Computed values

PBEsol predicts that orthorhombic AlGa3Y2Zn4 (#21) has a lowest optical phonon at the zone centre (negative if imaginary) of 57.01 cm⁻¹.